First-principles data

We ran r2SCAN + Landauer transport on the bcc Mo Σ5 (310)[001] symmetrical tilt grain boundary containing C (interstitial, 3.19 solute atoms per nm²) (remark: this method missed its lab check on pure metals' clean boundaries; the solute changed the boundary's structure) and found that its excess specific resistance relative to the clean boundary is 0.381 fΩ m², its areal resistance is 1.05 fΩ m², its ⟨R⟩, average electron reflection probability is 56.2 % and its conductance per area from the Landauer formula is 0.5370 ×10¹⁵ S/m².